Simulation summary

zinc-blende GaSb [F-43m] (+1.5% biaxial strain in the (110) plane) was studied in GGA-PBEsol, where its energy relative to the unstrained cell equals 4.180 meV/atom and its mean in-plane stress, positive in tension equals 1.572 GPa.
Sr3PbS4 [Pmmm] was studied in r²SCAN, where its lowest optical phonon at the zone centre (negative if imaginary) equals 15.19 cm⁻¹, its mean electronic relative permittivity equals 5.652 and its long-wavelength refractive index (mean over directions) equals 2.377.